Pr₄YPt₂Bi (space group I4/mcm) was studied in r2SCAN meta-GGA, where its density equals 9.01 g/cm3 and its density of states at the Fermi level equals 1.016 per eV per atom.
BaB₈C₂N₆ (space group Pnnm) was studied in r2SCAN meta-GGA, where its density equals 2.35 g/cm3, its signed distance to the hull of all other phases (positive above) equals 43 meV atom⁻¹ and its cohesive energy (E_coh) equals 6.64 eV per atom.
Within r2SCAN meta-GGA, CaSm₂Ga₂O₇ (space group Cc) is found to have a density of 6.81 g/cm3.
Within r2SCAN meta-GGA, ordered In₀.₅Al₀.₅P (space group I4̄2d) is found to have a density of 3.70 g/cm3, a signed distance to the hull of all other phases (positive above) of 0 meV atom⁻¹ and a cohesive energy (E_coh) of 3.76 eV per atom.